First-principles data

r2SCAN run on monoclinic hafnium(IV) oxide (space group P21/c), pair made of interstitial H and F incorporated on the O sublattice, O site in a shell of 3 Hf, mean radius 2.08 Å, charge states +1 and 0 with net moments of 1 μB and 0 μB respectively, the +1 state being metastable (remark: one charge is never the lowest (negative U); one vibration describes it poorly; such barriers missed their lab check, and real ones can be far lower) finished: classical thermal barrier for electron capture from the 1D configuration-coordinate model, starting charge state +1 = 0.15 eV, Marcus-theory energy barrier to electron capture, initial charge +1 = 0.22 eV